[r²SCAN] In-Zn-O in the amorphous phase (In:Zn at. ratio 5:1), O atom (bonded to 4 In; 3.92 Å from the defect) at interstitial H (charge -1; as a hydroxyl; nearest metals Zn at 2.5 Å, In at 2.6 Å, In at 2.6 Å, In at 2.7 Å and In at 3.1 Å) (remark: such values missed their lab check; a learned potential made the glass; it may ionize in a larger cell; metals trap two of the electrons, and in HSE06 such forms are almost never as stable as charge +1; includes a lasting rearrangement of the glass): C_Q(¹⁷O) = 2.60 MHz, EFG asymmetry parameter η = 0.82
[LAK on r2SCAN geometries] amorphous In-Ga-Zn oxide (In:Ga:Zn = 3:2:1), O atom (neighbours Ga at 1.81 Å (which has 4 O), In at 2.07 Å (5 O), In at 2.13 Å (6 O); 3.73 Å from the defect) at an O vacancy (charge 0; the missing O was bonded to 2 In, 1 Ga and 1 Zn; nearest metals Ga at 1.5 Å, In at 2.1 Å, In at 2.6 Å, Zn at 2.9 Å and Zn at 3.0 Å) (remark: such values missed their lab check; a learned potential made the glass): C_Q(¹⁷O) = 4.96 MHz, EFG asymmetry parameter η = 0.41
[r²SCAN] In-Zn-O in the amorphous phase (In:Zn at. ratio 1:2), O atom (bonded to 3 In and 1 Zn; 3.28 Å from the defect) at an O vacancy (charge 0; the missing O was bonded to 3 Zn; nearest metals Zn at 1.5 Å, Zn at 1.7 Å, Zn at 1.7 Å, Zn at 2.9 Å and Zn at 3.2 Å) (remark: such values missed their lab check; a learned potential made the glass): C_Q(¹⁷O) = -2.18 MHz, EFG asymmetry parameter η = 0.84
[LAK on r2SCAN geometries] Ga2O3 with an amorphous structure, O atom (bonded to 3 Ga; 2.95 Å from the defect) at an O vacancy holding two H (charge +2; as one H on metal and a hydroxyl; the missing O was bonded to 3 Ga; nearest metals Ga at 1.8 Å, Ga at 1.8 Å, Ga at 2.3 Å, Ga at 2.9 Å and Ga at 3.3 Å) (remark: such values missed their lab check; a learned potential made the glass): C_Q(¹⁷O) = -4.00 MHz